YMnSiN, thin film exposing the (100) face, about 7 Å thick, orientation given in the ordered crystal's axes, with iron in place of the outermost manganese
functional: PBEsol
mean distance to the nearest neighbour: 2.026 Å
height between the outermost atoms: 5.824 Å
distance from a replaced site to the nearest atom of the rest of the film: 2.296 Å